Calculated properties

| compound | space group | theory | result |
|---|---|---|---|
| C2NZr3 | C2/c, No. 15 | r2SCAN | nearest-neighbour bond length d(Zr–C) 2.33 Å; nearest-neighbour bond length d(Zr–N) 2.33 Å |
| AgCsF5Ni | Imma, No. 74 | r2SCAN+U | nearest-neighbour bond length d(Ni–F) 1.99 Å; nearest-neighbour bond length d(Ag–F) 2.06 Å; nearest-neighbour bond length d(Cs–F) 2.94 Å |
| GaGe6La2 | C2/m, No. 12 | r2SCAN | nearest-neighbour Ge–Ge distance 2.47 Å; nearest-neighbour bond length d(Ga–Ge) 2.57 Å; nearest-neighbour bond length d(La–Ge) 3.17 Å |
| CeCs2Fe2O6 | R-3m, No. 166 | r2SCAN+U | nearest-neighbour bond length d(Fe–O) 1.80 Å; nearest-neighbour bond length d(Ce–O) 2.26 Å; nearest-neighbour bond length d(Cs–O) 3.19 Å |
| Cu3InSr2 | Fmmm, No. 69 | r2SCAN | nearest-neighbour Cu–Cu distance 2.42 Å; nearest-neighbour bond length d(Cu–In) 2.61 Å; nearest-neighbour bond length d(Sr–Cu) 3.24 Å; nearest-neighbour bond length d(Sr–In) 3.40 Å |
| YSe3 | C2 | r2SCAN+rVV10 | nearest-neighbour Se–Se distance 2.33 Å; nearest-neighbour bond length d(Y–Se) 2.84 Å |
| AuCNa5O5 | Pmm2, No. 25 | r2SCAN | nearest-neighbour bond length d(C–O) 1.29 Å; nearest-neighbour bond length d(Au–O) 2.00 Å; nearest-neighbour bond length d(Na–O) 2.22 Å |
| HfNiO6Te | P-31c, No. 163 | r2SCAN+U | nearest-neighbour bond length d(Te–O) 1.93 Å; nearest-neighbour bond length d(Hf–O) 2.08 Å; nearest-neighbour bond length d(Ni–O) 2.16 Å |
| Mg7Pt4Y3 | C2/m, No. 12 | r2SCAN | nearest-neighbour bond length d(Mg–Pt) 2.64 Å; nearest-neighbour bond length d(Y–Pt) 2.95 Å |
| CoCr3Te8 | C2/m, No. 12 | r2SCAN+rVV10 | nearest-neighbour bond length d(Co–Te) 2.57 Å; nearest-neighbour bond length d(Cr–Te) 2.68 Å |
| BaMg5Au3 | Cmcm | r2SCAN | nearest-neighbour bond length d(Mg–Au) 2.69 Å; nearest-neighbour bond length d(Ba–Au) 3.59 Å |
| HfNiRhPt | Pmmm | r2SCAN | nearest-neighbour bond length d(Hf–Rh) 2.70 Å; nearest-neighbour bond length d(Ni–Pt) 2.70 Å |
| ScPt7Ge2 | I4/mmm | r2SCAN | nearest-neighbour bond length d(Pt–Ge) 2.50 Å; nearest-neighbour Pt–Pt distance 2.83 Å; nearest-neighbour bond length d(Sc–Pt) 2.83 Å |
| K2PdSb2 | Cmcm | r2SCAN+rVV10 | nearest-neighbour bond length d(Pd–Sb) 2.66 Å; nearest-neighbour bond length d(K–Pd) 3.25 Å; nearest-neighbour bond length d(K–Sb) 3.49 Å |
| Br7Ce2Cs | Pnma, No. 62 | r2SCAN+U | nearest-neighbour bond length d(Ce–Br) 2.95 Å; nearest-neighbour bond length d(Cs–Br) 3.78 Å |
| Cl7CrIn4 | C2/m, No. 12 | r2SCAN+U+rVV10 | nearest-neighbour bond length d(Cr–Cl) 2.38 Å; nearest-neighbour bond length d(In–Cl) 2.68 Å |
| Br6CdKTm | P-31c, No. 163 | r2SCAN+rVV10 | nearest-neighbour bond length d(Tm–Br) 2.75 Å; nearest-neighbour bond length d(Cd–Br) 2.78 Å; nearest-neighbour bond length d(K–Br) 3.22 Å |
| C9H3N3 | P2_1, No. 4 | r2SCAN+rVV10 | nearest-neighbour bond length d(C–H) 1.08 Å; nearest-neighbour bond length d(C–N) 1.15 Å; nearest-neighbour C–C distance 1.40 Å |
| KO5PuRb2 | Immm, No. 71 | r2SCAN+U | nearest-neighbour bond length d(Pu–O) 1.93 Å; nearest-neighbour bond length d(Rb–O) 2.81 Å; nearest-neighbour bond length d(K–O) 3.09 Å |
| Ni3Zn4 | R-3m, No. 166 | r2SCAN | nearest-neighbour bond length d(Ni–Zn) 2.37 Å |
| AgPdY3 | P-1, No. 2 | r2SCAN | nearest-neighbour Ag–Ag distance 2.82 Å; nearest-neighbour bond length d(Y–Pd) 2.83 Å |
| IrMg4Zn | I4/mcm, No. 140 | r2SCAN | nearest-neighbour bond length d(Mg–Ir) 2.69 Å; nearest-neighbour bond length d(Ir–Zn) 2.74 Å |
| Cl6Cs2PdZn | I4/mmm, No. 139 | r2SCAN+rVV10 | nearest-neighbour bond length d(Zn–Cl) 2.18 Å; nearest-neighbour bond length d(Pd–Cl) 2.33 Å; nearest-neighbour bond length d(Cs–Cl) 3.59 Å |
| K4PbU3O12 | Im-3m | r2SCAN | nearest-neighbour bond length d(U–O) 1.93 Å; nearest-neighbour bond length d(Pb–O) 2.43 Å; nearest-neighbour bond length d(K–O) 3.08 Å |
| As4Hf2Ni4Zr | Pm, No. 6 | r2SCAN | nearest-neighbour bond length d(Ni–As) 2.34 Å; nearest-neighbour bond length d(Zr–As) 2.60 Å; nearest-neighbour bond length d(Hf–As) 2.72 Å |
| In2Sr8Zn | C2/m, No. 12 | r2SCAN | nearest-neighbour bond length d(Sr–In) 3.38 Å; nearest-neighbour bond length d(Sr–Zn) 3.43 Å |
| CaSe3Y2 | P-3m1, No. 164 | r2SCAN | nearest-neighbour bond length d(Y–Se) 2.83 Å; nearest-neighbour bond length d(Ca–Se) 2.93 Å |
| C16H14O6 | Pba2, No. 32 | r2SCAN+rVV10 | nearest-neighbour bond length d(H–O) 1.00 Å; nearest-neighbour bond length d(C–H) 1.08 Å; nearest-neighbour bond length d(C–O) 1.23 Å; nearest-neighbour C–C distance 1.38 Å |
| AgBi3Zr5 | P6_3/mcm, No. 193 | r2SCAN | nearest-neighbour bond length d(Zr–Ag) 2.86 Å; nearest-neighbour Zr–Zr distance 2.98 Å; nearest-neighbour bond length d(Zr–Bi) 3.02 Å |
| CuGaNiPt | F-43m, No. 216 | r2SCAN | nearest-neighbour bond length d(Ni–Cu) 2.55 Å; nearest-neighbour bond length d(Pt–Cu) 2.55 Å; nearest-neighbour bond length d(Pt–Ga) 2.55 Å |
| In2Ni3Ti2 | R-3m, No. 166 | r2SCAN | nearest-neighbour bond length d(Ti–Ni) 2.40 Å; nearest-neighbour bond length d(Ni–In) 2.69 Å |
| KO12Ti2V3 | R-3c, No. 167 | r2SCAN | nearest-neighbour bond length d(V–O) 1.70 Å; nearest-neighbour bond length d(Ti–O) 1.94 Å; nearest-neighbour bond length d(K–O) 2.76 Å |